Al2PdCuZr2 (#12)
functional: AM05
remark: doubtful: it includes the strain energy of another functional's geometry
energy of mixing from ZrCuAl and ZrPdAl in the Imma structure: 2.159 meV/atom